crystal; space group; theory; G [GPa]; tensile modulus [GPa]; Poisson's ratio σ; crystallographic density D_x [g/cm3]; bulk modulus B [GPa]; elastic anisotropy index Aᵁ
Zr2V3W; R-3m; r2SCAN; 32.1; 89.2; 0.39; 8.40; 137; 0.14